Calculated properties

Formula  System  Functional  Remark  Infrared intensity per cell for polarization perpendicular to the surface [km/mol]
amorphous SiO2 with 4.1 OH per nm²  band of the bend of OH bonded to Si (the 2nd highest in wavenumber of 3 such; one mode per cell) at the reacting site before the step O-H* + SiH3(NiPr2) → O-SiH3* + HNiPr2, 1.5 nm² cell  rev-vdW-DF2  not checked against measurements; one small patch, and a learned potential made the glass  0.0